{"formula": "Ag4WO5", "sg": "I4/m, No. 87", "case": "ε_biax = +1% in the (001) plane", "xc": "PET-OMat-S (machine-learned potential)", "cell volume per atom [Å^3/atom]": 15.0}